r²SCAN run on KRuO3 (R-3), neutral K vacancy, 70-atom cell (remark: doubtful: the cells may differ in a second way, such as a distortion that only some of them made, so their differences needn't come from the stated change) finished: mean outward shift of the defect site's first shell of neighbours = -0.092 Å, largest shift of a host atom = 0.500 Å
HSE run on Ga2S2Se (No. 109), neutral missing Ga atom (V_Ga), 40 atoms per supercell finished: mean outward shift of the defect site's first shell of neighbours = -0.434 Å, largest shift of a host atom = 1.091 Å
r²SCAN run on FeCo5Ga2 (No. 139), neutral missing Fe atom (V_Fe), 32 atoms per supercell finished: mean outward shift of the defect site's first shell of neighbours = -0.024 Å, largest shift of a host atom = 0.070 Å
r2SCAN+D3(BJ) run on Hf2Zr2TaS10 (No. 164), neutral missing S atom (V_S) (site 2 of 5), 45 atoms per supercell finished: mean outward shift of the defect site's first shell of neighbours = 0.412 Å, largest shift of a host atom = 0.440 Å
r²SCAN run on Ti5GaSi2 (I4/mcm), neutral Ga-on-Ti antisite (11-fold site), 32-atom cell finished: mean outward shift of the defect site's first shell of neighbours = 0.018 Å, largest shift of a host atom = 0.083 Å
r2SCAN+rVV10 run on Mo4S2Se5Te (No. 156), neutral Mo on the Se site (Mo_Se) (site 3 of 5), 36 atoms per supercell finished: mean outward shift of the defect site's first shell of neighbours = -0.101 Å, largest shift of a host atom = 0.122 Å
r2SCAN+D3(BJ) run on AgNCO (No. 11), neutral C on the N site (C_N), 32 atoms per supercell finished: mean outward shift of the defect site's first shell of neighbours = 0.036 Å, largest shift of a host atom = 0.264 Å
r²SCAN run on TiMo7 (No. 166), neutral Ti on the Mo site (Ti_Mo) (site 2 of 3), 32 atoms per supercell finished: mean outward shift of the defect site's first shell of neighbours = 0.018 Å, largest shift of a host atom = 0.032 Å
r²SCAN run on CaP2N4 (No. 9), neutral missing N atom (V_N) (site 2 of 4), 28 atoms per supercell finished: mean outward shift of the defect site's first shell of neighbours = -0.016 Å, largest shift of a host atom = 0.119 Å
GGA-PBEsol run on EuGa4 (No. 139), neutral Ga on the Eu site (Ga_Eu), 25 atoms per supercell finished: mean outward shift of the defect site's first shell of neighbours = -0.016 Å, largest shift of a host atom = 0.155 Å
r²SCAN run on ScSnO2 (No. 166), neutral missing Sc atom (V_Sc), 28 atoms per supercell finished: mean outward shift of the defect site's first shell of neighbours = 0.323 Å, largest shift of a host atom = 0.323 Å
r²SCAN run on CuB2SnO6 (P-1), neutral O vacancy (site 2 of 3), 30-atom cell finished: mean outward shift of the defect site's first shell of neighbours = 0.452 Å, largest shift of a host atom = 0.463 Å
r²SCAN run on In7Te (No. 225), neutral In on the Te site (In_Te), 32 atoms per supercell finished: mean outward shift of the defect site's first shell of neighbours = -0.050 Å, largest shift of a host atom = 0.050 Å
rVV10 run on Ga2TeSe (No. 2), neutral missing Te atom (V_Te) (site 2 of 2), 32 atoms per supercell finished: mean outward shift of the defect site's first shell of neighbours = -0.161 Å, largest shift of a host atom = 0.541 Å
r²SCAN run on Ni2AgAl3 (No. 156), neutral missing Al atom (V_Al) (site 2 of 3), 24 atoms per supercell (remark: doubtful: the result may have an error that comes from the set-up or the analysis) finished: mean outward shift of the defect site's first shell of neighbours = -0.123 Å
r²SCAN run on Sc4Rh2PdZn (No. 166), neutral missing Zn atom (V_Zn), 32 atoms per supercell finished: mean outward shift of the defect site's first shell of neighbours = -0.071 Å, largest shift of a host atom = 0.076 Å